Formula  System  Method  Remark  Result
OH-terminated α-cristobalite SiO2(101) with 4.9 OH nm⁻² as single silanols  reaction O-Ge(OEt)3* + NH3 → O-Ge(NH2)(OEt)2* + EtOH (co-reactant's ligand exchange; following O-H* + Ge(OEt)4 → O-Ge(OEt)3* + EtOH; the grafted Ge is bonded to one O of the surface), 1.63 nm² supercell  HSE06-D3(BJ)//r²SCAN+rVV10 with a CCSD(T) cluster correction  r2SCAN+rVV10 missed its lab check on barriers; a higher saddle may lie on the way  energy barrier relative to the adsorbed reactants 1.05 eV; energy of the activated complex with the isolated reactants taken as zero 0.31 eV; Ea,rev (from adsorbed products) 0.59 eV; overall energy barrier including desorption (largest rise from any state to a subsequent one) 1.28 eV
adsorbate-free (1-102) surface of alpha-phase Al2O3  etch step *AlCl2 + HCl(g) → *AlCl2-Cl + H (on 1 Cl) (HCl splitting its H-Cl bond; once the site has reacted with 2 HCl), 1.22 nm² surface cell  r²SCAN+rVV10  not checked against measurements; a lower path may exist  activation barrier relative to the adsorbed reactants 0.78 eV; transition-state energy minus the sum of the isolated reactant energies 0.04 eV
clean AlAs(110) surface  reaction SbH3(g) → SbH2* + H* (dissociative adsorption; SbH2 goes to the Al atom and H to the As atom) at two bonded surface atoms (bare Al and bare As), 1.36 nm² supercell  RPBE//r²SCAN+rVV10  r2SCAN+rVV10 missed its lab check on barriers  energy barrier relative to the adsorbed reactants 0.82 eV; energy of the activated complex with the isolated reactants taken as zero 0.64 eV; Ea (reverse) 0.45 eV
H-covered Si(100)-(2×1) at 1 ML (one H per dimer atom)  reaction Si-H* + VOCl3 → Si-VOCl2* + HCl (ligand exchange on a hydrogen-ended surface), 1.18 nm² surface cell  HSE06-D3(BJ)//r²SCAN+rVV10 with a ωB97M-V cluster correction  not checked against measurements  activation barrier relative to the adsorbed state 1.42 eV; ΔE‡ measured from the infinitely separated reactants 0.93 eV; activation energy of the reverse reaction starting from the adsorbed products 0.35 eV
bare Ge(100), with buckled dimers (p(2×2))  reaction Ti(NMe2)3* → Ti(NMe2)2* + NMe2* (further dissociation; following Ti(NMe2)4 → Ti(NMe2)3* + NMe2*; the grafted Ti is bonded to one Ge of the surface), 1.28 nm² cell  RPBE//r²SCAN+rVV10  not checked against measurements; the reference surface isn't in its lowest form  activation energy 3.02 eV; energy barrier of the reverse step 0.11 eV
2×2 In adatom structure of clean InN(0001)  reaction B(C2H5)3(g) → B(C2H5)2* + C2H5* (dissociative adsorption; B(C2H5)2 goes to the In adatom and C2H5 to the In rest atom) at an adatom and the nearest rest atom (bare In and bare In), 1.30 nm² surface cell  RPBE//r²SCAN+rVV10  r2SCAN+rVV10 missed its lab check on barriers; its electronic state is in doubt; the path was followed in a higher electronic state; the surface has already gained unpaired spins  activation barrier relative to the adsorbed state 1.38 eV; overall activation energy, largest rise from any state to a later one 1.86 eV
HfF4(100)  ligand transfer F* + BCl3 → Cl* + BFCl2, which hands Cl to a top Hf atom (originally bonded to 6 F; already with 1 Cl in place of as many F), 1.52 nm² cell  ωB97M-V//r²SCAN+rVV10  r2SCAN+rVV10 missed its lab check on barriers; no saddle was found  activation barrier relative to the adsorbed state 0.51 eV
BPSG oxide with atomic ratios B/Si = 3/14 and P/Si = 2/14 (simulation cell Si28B6P4O75)  reaction Si-O + HBr → Si-Br + H-O of one molecule with one Si-O bond, bond with the minimum transition-state energy among those sampled  PBE0-D3(BJ) on r²SCAN+rVV10 geometries  barely checked against measurements; the glass is a bond-switching model; probably about 0.2 eV too low, to judge by coupled cluster on molecules; a higher saddle may lie on the way  Ea (from the molecule's lowest state next to the bond) 1.01 eV
OH-functionalized amorphous Ta2O5 (4.7 groups/nm²)  reaction O-H* + O-Hf(C5H5)(NMe2)2* → (O)2Hf(C5H5)(NMe2)* + HNMe2 (later ligand exchange; following O-H* + HfCp(NMe2)3 → O-Hf(C5H5)(NMe2)2* + HNMe2; the grafted Hf is bonded to one O of the surface), 1.27 nm² supercell  r²SCAN+rVV10  this method missed its lab check on barriers; a lower path may exist; one patch of a glass that a learned potential made; the starting surface has a lower form  activation energy 0.08 eV; Ea,rev (from adsorbed products) 0.85 eV; overall energy barrier including desorption (largest rise from any state to a subsequent one) 1.10 eV
a-Si2N2O (1.7 NH2 nm⁻², 3.4 OH nm⁻², 3.4 NH nm⁻²)  etch step (*N)(*O)2Si(NH2) + H2O(g) → (*N)(*O)Si(NH2)(OH) + *OH (H2O breaking the Si-O back bond), reacting Si: initial d(Si-O) = 1.63, 1.64 Å, d(Si-N) = 1.71, 1.72 Å, 1.63 Å bond broken, 1.18 nm² supercell  RPBE//r²SCAN+rVV10  r2SCAN+rVV10 missed its lab check on barriers; a higher saddle may lie on the way; its edge-sharing tetrahedra may be unusually reactive; one patch of a glass that a learned potential made; one site of one small amorphous model; the surface is metastable, as it has a lower form  activation barrier relative to the adsorbed reactants 1.65 eV; transition-state energy minus the sum of the isolated reactant energies 1.34 eV; Ea (reverse) 0.55 eV
fivefold site of GaF3(01-12)  ligand transfer F* + SiCl3(CH3) → Cl* + SiFCl2(CH3), which hands Cl to a top Ga atom (originally bonded to 5 F), 2.01 nm² surface cell  r²SCAN+rVV10  this method missed its lab check on barriers  activation barrier relative to the adsorbed state 0.41 eV; relative energy of the transition state, with the separated reactants as zero -0.50 eV; Ea,rev (from the adsorbed products) 0.98 eV
β-Si3N4(0001) with 6.0 NH2 and 6.0 NH per nm²  reaction N-H* + Ta(OEt)5 → N-Ta(OEt)4* + EtOH (first ligand exchange), 1.50 nm² cell  r²SCAN+rVV10  this method missed its lab check on barriers  energy barrier relative to the adsorbed reactants 0.87 eV; energy of the activated complex with the isolated reactants taken as zero -0.60 eV; Ea,rev (from adsorbed products) 0.19 eV; overall energy barrier including desorption (largest rise from any state to a subsequent one) 1.27 eV
fluorinated wurtzite ZnO(10-10), with 11.9 F per nm²  ligand transfer F* + SiBr(CH3)3 → Br* + SiF(CH3)3, which hands Br to a top Zn atom (originally bonded to 4 F and 1 O), 1.34 nm² cell  RPBE//r²SCAN+rVV10  r2SCAN+rVV10 missed its lab check on barriers; the barrier may be largely the molecule's release from another site; the surface is metastable, as it has a lower form  activation barrier relative to the adsorbed state 1.34 eV; relative energy of the transition state, with the separated reactants as zero 1.15 eV; Ea,rev (from the adsorbed products) 0.90 eV
bare bixbyite-type In2O3(111)  ligand transfer O* + CF4 → O-CF3* + F*, which hands F to a top In atom (originally bonded to 5 O), 1.78 nm² surface cell  rev-vdW-DF2//r²SCAN+rVV10  not checked against measurements; the ligand ends on another atom  activation barrier relative to the adsorbed state 2.31 eV; relative energy of the transition state, with the separated reactants as zero 2.10 eV; Eb,rev 3.79 eV; overall energy barrier (largest energy rise from any state to any later state) 2.31 eV
bare θ-TaN(0001), Ta-terminated  etch step SF6(g) → 3 F (each on 1 Ta) + SF3 (near the surface, with no covalent bond to it), where the SF3 is held as a cation (SF6 breaking its S-F bond), 0.89 nm² surface cell  r²SCAN+rVV10  not checked against measurements; the surface is metastable, as it has a lower form  activation barrier relative to the adsorbed state 0.12 eV; Eb,rev 5.09 eV; overall energy barrier (largest energy rise from any state to any later state) 0.12 eV
clean GaSb(110) surface  reaction PH3(g) → PH2* + H* (dissociative adsorption; PH2 goes to the Ga atom and H to the Sb atom) at two bonded surface atoms (bare Ga and bare Sb), 1.58 nm² surface cell  ωB97M-V//r²SCAN+rVV10  r2SCAN+rVV10 missed its lab check on barriers  activation barrier relative to the adsorbed state 1.72 eV; ΔE‡ measured from the infinitely separated reactants 0.95 eV; energy barrier of the reverse step 1.00 eV
SiN:H (Si-rich, amorphous, H content 13 at.%, model Si52N56H16)  reaction Si-Si + NH3 → Si-NH2 + H-Si of one molecule with one Si-Si bond, at a 2.34 Å bond chosen as representative, where the Si under attack is bound to 3 N and 1 Si and the departing Si to 2 N and 2 Si, the latter's back bonds at 98°, 118° and 121° to the bond  r²SCAN on r²SCAN+rVV10 geometries  barely checked against measurements; the glass is a bond-switching model; other bonds change too; probably about 0.2 eV too low, to judge by coupled cluster on molecules; includes the molecule's move from another atom, where it may react more easily; leaves out any barrier to the bond's final parting  Ea (from the molecule's lowest state next to the bond) 1.34 eV
biaxially strained (+1.5%) clean Si(001)-(2×1)  reaction C (second layer) + Si (top layer) → C (top layer) + Si (second layer) (direct exchange between the top two layers; the two bonded atoms swap places directly, with no adatom or vacancy to help), 2.44 nm² surface cell  rev-vdW-DF2//r²SCAN+rVV10  not checked against measurements; the reference surface relaxed to a lower form  activation energy 1.54 eV
amorphous TiSi2O6  reaction Si-O + H2O → Si-OH + H-O of one molecule with one Si-O bond, mean over 3 typical bonds  r²SCAN+rVV10  barely checked against measurements; a learned potential made the glass; probably about 0.2 eV too low, to judge by coupled cluster on molecules; the search is unsure in glasses with a metal; at some sites the attacked bond doesn't fully break; at some sites a higher saddle may lie on the way; at some sites it includes the molecule's move from another atom, where it may react more easily  Ea (from the molecule's lowest state next to the bond) 1.75 eV
clean GaAs(111)B-2×2  reaction Ga(C2H5)3(g) → Ga(C2H5)2* + C2H5* (dissociative adsorption) at two atoms of one trimer (bare As and bare As), 1.66 nm² cell  ωB97M-V//r²SCAN+rVV10  r2SCAN+rVV10 missed its lab check on barriers  activation barrier relative to the adsorbed state 1.55 eV; ΔE‡ measured from the infinitely separated reactants 0.71 eV; overall activation energy, largest rise from any state to a later one 1.55 eV
Al(111) clean surface  reaction TaCl5 → TaCl4* + Cl* (dissociative adsorption), 1.10 nm² surface cell  rev-vdW-DF2//r²SCAN+rVV10  r2SCAN+rVV10 missed its lab check on barriers  activation barrier relative to the adsorbed state 0.12 eV; ΔE‡ measured from the infinitely separated reactants -1.27 eV; energy barrier of the reverse step 0.42 eV; overall activation energy, largest rise from any state to a later one 0.12 eV
Pt(111) clean surface  reaction AlMe3 → AlMe2* + Me* (dissociative adsorption), 1.07 nm² surface cell  RPBE//r²SCAN+rVV10  r2SCAN+rVV10 missed its lab check on barriers; a higher saddle may lie on the way; its electronic state is in doubt; other bonds change too; the saddle covers only a later part of the step  reaction barrier referenced to the starting point of the path 0.03 eV; ΔE‡ measured from the infinitely separated reactants -1.20 eV
OH-functionalized amorphous InGaZnO4 (6.9 groups/nm²)  reaction O-ZnMe* + H2O → O-Zn(OH)* + CH4 (co-reactant's ligand exchange; following O-H* + ZnMe2 → O-ZnMe* + CH4; the grafted Zn is bonded to two O of the surface), 1.16 nm² supercell  rev-vdW-DF2//r²SCAN+rVV10  r2SCAN+rVV10 missed its lab check on barriers; a lower path may exist; one patch of a glass that a learned potential made; the barrier may be largely the molecule's release from another site  energy barrier relative to the adsorbed reactants 1.43 eV; energy of the activated complex with the isolated reactants taken as zero 0.57 eV; Ea,rev (from adsorbed products) 0.92 eV
Si0.5Ge0.5(100)-(2×1), with one H on each dimer atom  etch step (*Ge)2(*SiH)Ge(OH) + H2O(g) + H2O(g) → (*Ge)(*SiH)Ge(OH)2 + *GeH + H2O(g) (H2O breaking the Ge-Ge back bond, with a second H2O as the proton's relay), 1.22 nm² cell  HSE06-D3(BJ)//r²SCAN+rVV10 with a ωB97M-V cluster correction  r2SCAN+rVV10 missed its lab check on barriers; one random arrangement of the alloy  activation barrier relative to the adsorbed reactants 2.16 eV; transition-state energy minus the sum of the isolated reactant energies 1.23 eV; reverse barrier height measured from the adsorbed product state 1.32 eV